clean W(110), reaction MoF6 → MoF5* + F* at a full inhibitor layer of 3-hexyne (bound by hexyne → C6H9* + ½ H2; 3.4 per nm²), less one molecule per cell,, simulation cell cross-section 1.48 nm² / r2SCAN+rVV10 (remark: an unconfirmed saddle) / interatomic distance between the reacting molybdenum and fluorine atoms at the transition state: 2.06 Å / interatomic distance between the reacting molybdenum and tungsten atoms at the transition state: 3.51 Å / interatomic distance between the reacting fluorine and tungsten atoms at the transition state: 3.36 Å